First-principles data

DFT (PBEsol) gives Al3GaN4 (space group Pm-3m) a mean electronic relative permittivity of 5.788, a long-wavelength refractive index (mean over directions) of 2.406 and a birefringence (extraordinary less ordinary index) of 0.000. DFT (PBE) gives the (11-20) surface of delta-WN (space group P-6m2) (10.0 Å film) a surface energy of 1.67 J/m2.